Computed values

Formula; Theory; Remark; Result
interface between crystalline Pt₃Ni and amorphous ZrO₂, with 4.5 O/nm² at the interface; r²SCAN with HSE06 band edges; "a learned potential made the glass; doubtful"; Φ_Bp 2.155 eV
4H-SiC covered by amorphous Hf₀.₉Be₀.₁O₁.₉; r²SCAN; a learned potential made the glass; "mass density of the insulator 8.677 g cm⁻³; optical dielectric constant of the insulator 4.066"
HfSi₂/InGaP₂(001) Schottky junction; r²SCAN; -; interfacial energy -0.47 J m⁻²
crystalline Ta3TiN4 on amorphous ZrO2 with 2 O/nm² between them; r²SCAN with HSE06 band edges; "a learned potential made the glass; doubtful"; Φ_Bp 4.087 eV